diamond cubic silicon in #227, iron–aluminum defect pair (Feᵢ–Al_Si), most stable geometry for each charge state; HSE06; relaxation volume (charge +1, Fermi level at the valence band top): 11.4 Å³; relaxation volume (charge +1, Fermi level at the conduction band bottom): 8.6 Å³; slope of the formation energy with tensile biaxial strain in the (001) plane (charge +1, Fermi level at the valence band top, minimum over orientations): -89 meV/%; slope of the formation energy with tensile biaxial strain in the (001) plane (charge +1, Fermi level at the valence band top, maximum over orientations): -85 meV/%; slope of the formation energy with tensile strain under uniaxial stress along [110] (charge +1, Fermi level at the valence band top, minimum over orientations): -56 meV/%; slope of the formation energy with tensile strain under uniaxial stress along [110] (charge +1, Fermi level at the valence band top, maximum over orientations): -23 meV/%
cubic diamond (carbon), nitrogen–arsenic defect pair (N_C–As_C), most stable geometry for each charge state; r2SCAN; relaxation volume (charge 0): 12.6 Å³; slope of the formation energy with tensile biaxial strain in the (001) plane (charge 0, minimum over orientations): -777 meV/%; slope of the formation energy with tensile biaxial strain in the (001) plane (charge 0, maximum over orientations): -351 meV/%; slope of the formation energy with tensile strain under uniaxial stress along [110] (charge 0, minimum over orientations): -504 meV/%; slope of the formation energy with tensile strain under uniaxial stress along [110] (charge 0, maximum over orientations): -93 meV/%
monoclinic HfO2 in P21/c, F on O's site next to F on O's site, in its lowest form at each charge; r2SCAN (remark: not checked against measurements); relaxation volume (charge -1, Fermi level at the valence band top): -0.8 Å³; relaxation volume (charge -1, Fermi level at the conduction band bottom): -1.7 Å³
monoclinic HZO in #7, zinc interstitial defect (Znᵢ), atomically ordered alloy, minimum-energy site along the migration pathway; r2SCAN (remark: a rival form or path lies close; not checked against measurements); relaxation volume (charge +2, Fermi level at the valence band top): 12.5 Å³; relaxation volume (charge +2, Fermi level at the conduction band bottom): 16.7 Å³